Calculated properties

Within transition-state theory on rev-vdW-DF2//r²SCAN+rVV10, the reaction O-H* + Hf(OtBu)4 → O-Hf(OtBu)3* + tBuOH (Hf(OtBu)4 = tetrakis(tert-butoxo)hafnium) at a full inhibitor layer of trimethoxy(propyl)silane (bound by Si(nPr)(OMe)3 + H* → SiC5H13O2* + CH4O; 2.8 per nm²) on amorphous SiO2 with 4.1 OH per nm² (1.45 nm² cell, gas at 10 Pa) (remark: not checked against measurements; from a constrained structure, not a true saddle; one patch of a glass that a learned potential made; the final products' energy is unknown; the slab has a lower form; with estimated vibrations) is found to have a log10(r_net / s⁻¹) per site at 150 °C, competing reactions neglected of -60.1, a log10(r_net / s⁻¹) per site at 250 °C, competing reactions neglected of -50.2 and a log10(r_net / s⁻¹) per site at 350 °C, competing reactions neglected of -43.5.